DFT results

BeZn3SeTe3 in #8, (010) surface, 4.1-Å-thick slab / HSE06 / computed VBM–CBM gap 3.80 eV
Na2CN2 in C2/m, (100) surface, 11.8 Å film / LDA / computed VBM–CBM gap 2.25 eV
PdAu2Cu2Zn2, (001) film, about 12 Å thick (on the ordered crystal's own axes), with Cd for the outermost Au / r²SCAN / computed VBM–CBM gap 0.00 eV
ScPdIn2 in #12, (110) surface, 11.2-Å-thick slab / vdW-DF2 / computed VBM–CBM gap 0.00 eV
InGaPAs in Pmm2, (010) surface, 18.3 Å film / HISS / computed VBM–CBM gap 1.47 eV
LuOBr in #166 / HSE06+D3 / computed VBM–CBM gap 5.15 eV
MgRuGa in #107, (110) surface, 6.7-Å-thick slab / PBEsol+DMFT / computed VBM–CBM gap 0.00 eV
TaAs2, slab model of the (101) surface, thickness ~10 Å, P replacing the outermost As atoms / N12 / computed VBM–CBM gap 0.00 eV
NaTlO2 in #141, (101) surface, 8.5-Å-thick slab / WC / computed VBM–CBM gap 1.19 eV
Cu2MoSe4 in #111 / LDA / computed VBM–CBM gap 0.54 eV
RhBr3 in C2/m, sheet, 2 layers / rVV10 / computed VBM–CBM gap 1.19 eV
Ta2SnO6 in #12, (110) surface, 10.6-Å-thick slab / HSE06 / computed VBM–CBM gap 3.83 eV
La4CuZn in P4/mmm / r²SCAN+SOC / computed VBM–CBM gap 0.00 eV
Mg3La3Cu3As2P4 in #8 / r²SCAN / computed VBM–CBM gap 0.69 eV
Na2Li2NpO5 in #8, (010) surface, 6.7-Å-thick slab / HSE12s / computed VBM–CBM gap 3.88 eV
UMn4P2 in #136, (100) surface, 10.4-Å-thick slab / v2-sregTM (remark: doubtful) / computed VBM–CBM gap 0.00 eV
Cu2SnS2Se in #36 / N12-SX / computed VBM–CBM gap 0.60 eV
Ti4Mo3 in #8 / r²SCAN+SOC / computed VBM–CBM gap 0.00 eV
Mg3YSc3 in P63/m, (0001) surface, 7.8 Å film / HSE06 / computed VBM–CBM gap 0.00 eV
YbCeSe3 in #63, (100) surface, 6.0-Å-thick slab / HSE06 / computed VBM–CBM gap 0.43 eV
Pd3In2Sb in #63, (100) surface, 12.2-Å-thick slab / r²SCAN / computed VBM–CBM gap 0.00 eV
TaRu2Fe in #225 / vdW-DF2 / computed VBM–CBM gap 0.00 eV
Fe2CoNi2 in R-3m / r²SCAN+rVV10 / computed VBM–CBM gap 0.00 eV
NiSiSe in #29 / HISS (remark: doubtful) / computed VBM–CBM gap 0.50 eV